Calculated properties

Compound & Space group & System & Method & Remark & Result & experiment \\
\hline
MoO$_6$Te & P4/mmm, #123 & - & DFT (r2SCAN) & doubtful & density of states within about 0.2 eV of the Fermi energy 0.049 states/eV per atom & - \\
Sn2SSeTe2 & P3m1 & - & rev-vdW-DF2 & - & density of states within about 0.2 eV of the Fermi energy 0.471 states/eV per atom & - \\
CsCl-type RuSi & - & - & DFT-PBEsol & doubtful & density of states within about 0.2 eV of the Fermi energy 0.136 states/eV per atom & - \\
Sb$_2$Zn$_3$ & Pn$\bar{3}$m, #224 & - & DFT (r2SCAN) & doubtful & density of states within about 0.2 eV of the Fermi energy 0.192 states/eV per atom & - \\
ScTaO2Te2 & P3m1 & - & DFT (LDA) & - & density of states within about 0.2 eV of the Fermi energy 0.674 states/eV per atom & - \\
Sr2MnNiO6 & P4/mmm & - & DFT-PBEsol & - & density of states within about 0.2 eV of the Fermi energy 0.775 states/eV per atom; maximum local spin moment 2.279 μB & - \\
CuAl2 & I4/mmm & on the lattice of RuAl2 & DFT-PBE & - & density of states within about 0.2 eV of the Fermi energy 0.394 states/eV per atom; average v$_F$ 10.39 10⁵ m/s & - \\
CMoNTi$_3$ & Imm2, #44 & -1.5% strain applied along the [010] axis & DFT-PBE & - & density of states within about 0.2 eV of the Fermi energy 0.548 states/eV per atom; E$_{strained}$ − E$_{unstrained}$ 3.005 meV atom⁻¹; σ$_{uniaxial}$ (tensile > 0) -4.596 GPa & - \\
VNbO4 & Cmmm & - & DFT-PBE & - & density of states within about 0.2 eV of the Fermi energy 0.549 states/eV per atom; spin polarization ratio near the Fermi energy 82.39 %; maximum local spin moment 1.222 μB & - \\
HfSi$_6$Ta$_2$ & C222, #21 & biaxially strained by +2.4% in the (010) plane & WC & - & density of states within about 0.2 eV of the Fermi energy 0.232 states/eV per atom & - \\
rock-salt CV & Fm$\bar{3}$m, #225 & - & DFT-PBE & - & density of states within about 0.2 eV of the Fermi energy 0.565 states/eV per atom; average v$_F$ 4.658 10⁵ m/s; shear modulus (VRH average) 218.5 GPa; VRH-averaged elastic modulus E 531.4 GPa; elastic tensor component C$_{11}$ 652.8 GPa; elastic tensor component C$_{12}$ 141.4 GPa & shear modulus = 157 GPa (298 K), Young's modulus = 430 GPa (cubic) \\
PdSeTe & C2/m, #12 & +1.5% strain applied along the [010] axis & DFT-PBE & - & density of states within about 0.2 eV of the Fermi energy 0.458 states/eV per atom; E$_{strained}$ − E$_{unstrained}$ 1.192 meV atom⁻¹; σ$_{uniaxial}$ (tensile > 0) 1.134 GPa & - \\